Computed values

Calculations on antipolar orthorhombic (Pbca) ZrO2 with Gd on 6.25% of the cation sites, Sc on 6.25% of the cation sites and compensating vacancies on 3.12% of the O sites (stress-free, one quasi-random Zr28Gd2Sc2O62 cell) with r²SCAN+rVV10 yield a unit-cell volume per cation site of 34.07 Å^3. Calculations on wurtzite AlN alloyed with Yb at 16.7% of the cation sites (fully relaxed Al$_{40}$Yb$_{8}$N$_{48}$ supercell, one special quasi-random structure) with r²SCAN+rVV10 yield a unit-cell volume per cation site of 22.57 Å^3, a c/a ratio of 1.573 and a mean dimensionless internal parameter, u of 0.3868. Calculations on charge-compensated Y/Sc co-doped polar orthorhombic ZrO$_{2}$ (Pca2_1) with Y on 6.25% and Sc on 6.25% of cation sites and vacancies on 3.12% of O sites (zero external stress, single Zr$_{28}$Y$_{2}$Sc$_{2}$O$_{62}$ SQS cell, concerted ferroelectric switching by O migration across the cation layers via Pbcm) with r²SCAN+rVV10 (remark: a more distorted form of the stress-free polar phase is lower) yield a volume per cation at the transition state of 33.51 Å^3 and a calculated VBM–CBM gap (at the transition state) of 3.6 eV. With r²SCAN+rVV10, we obtain for monoclinic HfO$_{2}$ (P21/c) with uncompensated O vacancies on 3.12% of O sites (lattice-matched to the (111) plane of the polar phase at -2% biaxial strain, in its own lowest-energy orientation, Hf$_{32}$O$_{62}$ supercell) (remark: the monoclinic phase is strongly distorted) a unit-cell volume per cation site of 33.99 Å^3 and a (σ$_{xx}$ + σ$_{yy}$)/2 with z along the plane normal, tensile positive of -3.1 GPa. With r²SCAN+rVV10, we obtain for vacancy-compensated Sc-doped Pca2₁ ZrO$_{2}$, Sc on 6.25% of cation sites and vacancies on 1.56% of O sites ((001) film with ε$_{xx}$ = ε$_{yy}$ = +2% in the film plane, one Zr$_{30}$Sc$_{2}$O$_{63}$ SQS supercell, homogeneous reversal via space group Pbcm, O atoms traversing the cation planes) a volume per cation at the transition state of 33.80 Å^3 and a calculated VBM–CBM gap (at the transition state) of 3.4 eV. Calculations on Pca2₁ ZrO$_{2}$ with Y on 12.5% and Nb on 12.5% of the cation sites (zero stress, single Zr$_{24}$Y$_{4}$Nb$_{4}$O$_{64}$ SQS, lowest-energy unconstrained switching path found, 32 f.u. reversed) with r²SCAN+rVV10 yield a volume per cation at the transition state of 34.45 Å^3 and a calculated VBM–CBM gap (at the transition state) of 3.7 eV. Calculations on wurtzite Al$_{0.67}$Sc$_{0.33}$N alloyed with Y at 8.33% of the cation sites (fully relaxed Al$_{28}$Sc$_{16}$Y$_{4}$N$_{48}$ supercell, one special quasi-random structure) with r²SCAN+rVV10 yield a unit-cell volume per cation site of 24.07 Å^3, a c/a ratio of 1.510 and a mean dimensionless internal parameter, u of 0.3999. With r²SCAN+rVV10, we obtain for polar orthorhombic (Pca21) Hf0.5Zr0.5O2 with Mo on 12.5% of the cation sites and compensating vacancies on 6.25% of the cation sites (stress-free, one quasi-random Zr14Hf12Mo4O64 cell, lowest unconstrained path found for polarization reversal in 32 formula units) a volume per cation at the transition state of 33.78 Å^3 and a calculated VBM–CBM gap (at the transition state) of 2.2 eV.